{"formula": "cubic strontium hexafluorogermanate", "sg": "Fm-3m", "case": "(110)-oriented surface, thickness t = 5.9 Å", "xc": "HISS", "conduction band minimum below the vacuum level [eV]": 2.42}
{"formula": "SrYGa", "sg": "P4/nmm", "case": "neutral Y vacancy, 24-atom cell", "xc": "hybrid DFT (HSE06)", "density of states within about 0.4 eV of the Fermi energy [states/eV per atom]": 0.655}
{"formula": "tetragonal RbMgAgTe2", "sg": "I-4m2", "case": "(100)-oriented surface, thickness t = 9.0 Å", "xc": "SOGGA", "VBM depth below vacuum [eV]": 4.17}
{"formula": "cubic TiVRhGa", "sg": "F-43m", "xc": "TASK", "highest spin magnetic moment among all atomic sites [μB]": 2.474}
{"formula": "trigonal SrFeCr2O8", "sg": "P-3", "xc": "DFT (PBEsol)", "density of states within about 0.4 eV of the Fermi energy [states/eV per atom]": 0.265, "spin polarization near EF [%]": -97.42, "highest spin magnetic moment among all atomic sites [μB]": 3.417}
{"formula": "La2Ir4RhGe3", "sg": "C222", "xc": "DFT (PBEsol)", "remark": "doubtful: it relaxed to a cell whose proportions differ from the given one's by over 8%", "density of states within about 0.4 eV of the Fermi energy [states/eV per atom]": 0.586}
{"formula": "Sc2IrAl", "sg": "P4/mmm", "case": "(110) surface, 7.0 Å film", "xc": "BEEF-vdW", "vacuum work function [eV]": 4.20}
{"formula": "tetragonal Sc2Ti2Sn2O", "sg": "I4/mmm", "case": "neutral O vacancy defect (Vac_O), simulation box of 35 atoms", "xc": "DFT (PBEsol)", "density of states within about 0.4 eV of the Fermi energy [states/eV per atom]": 0.895}